Computed values

r2SCAN+rVV10 run on GaNi₃Te₂ (space group P6₃/mmc, hexagonal) finished: shortest Ni–Ga distance = 2.27 angstrom, shortest Ni–Te distance = 2.50 angstrom
r2SCAN meta-GGA run on NbVNi3 (space group Cmcm) finished: shortest V–Ni distance = 2.35 angstrom, distance between nearest nickel atoms = 2.43 angstrom, shortest Nb–Ni distance = 2.47 angstrom
r2SCAN meta-GGA run on Ni₆CoV₂ (space group Fmmm, orthorhombic) finished: shortest V–Co distance = 2.43 angstrom, shortest V–Ni distance = 2.43 angstrom
r2SCAN meta-GGA run on Ni6Cu2Ga (space group P42/mnm) finished: distance between nearest nickel atoms = 2.42 angstrom, shortest Ni–Cu distance = 2.46 angstrom, shortest Ni–Ga distance = 2.48 angstrom
r2SCAN+rVV10 run on C₁₁H₁₆N₂O₆Zn (space group P1, triclinic) finished: shortest Zn–O distance = 1.96 angstrom
r2SCAN+rVV10 run on C₈H₁₈N₈O₄S₂ (space group P2₁/c, monoclinic) finished: shortest H–N distance = 1.02 angstrom, shortest C–H distance = 1.09 angstrom, shortest C–O distance = 1.25 angstrom, shortest C–N distance = 1.32 angstrom, shortest C–S distance = 1.68 angstrom
r2SCAN meta-GGA run on ZrLiKS₃ (space group P2₁/m, monoclinic) finished: shortest Li–S distance = 2.35 angstrom, shortest Zr–S distance = 2.48 angstrom, shortest K–S distance = 3.22 angstrom
r2SCAN meta-GGA run on Au₂Pd₂Ba₃Ge₄ (space group Immm, orthorhombic) finished: distance between nearest germanium atoms = 2.51 angstrom, shortest Pd–Ge distance = 2.55 angstrom, shortest Au–Ge distance = 2.64 angstrom, shortest Ba–Pd distance = 3.40 angstrom, shortest Ba–Au distance = 3.49 angstrom
r2SCAN+rVV10 run on K3HgO (space group P21/m) finished: shortest K–O distance = 2.52 angstrom, distance between nearest mercury atoms = 2.92 angstrom
r2SCAN meta-GGA run on Sr5Zn5Ga2 (space group C2/m) finished: shortest Zn–Ga distance = 2.55 angstrom, distance between nearest zinc atoms = 3.09 angstrom, shortest Sr–Ga distance = 3.23 angstrom
r2SCAN meta-GGA run on Pd₉Mn₂Y (space group P4/mmm, tetragonal) finished: shortest Mn–Pd distance = 2.74 angstrom, distance between nearest palladium atoms = 2.74 angstrom, shortest Y–Pd distance = 2.82 angstrom
r2SCAN+rVV10 run on C₁₂H₈Eu₂N₄O₁₄ (space group C2/c, monoclinic) finished: shortest O–H distance = 0.98 angstrom, shortest N–H distance = 1.03 angstrom, shortest C–H distance = 1.08 angstrom, shortest C–O distance = 1.25 angstrom, shortest C–N distance = 1.32 angstrom, shortest Eu–O distance = 2.34 angstrom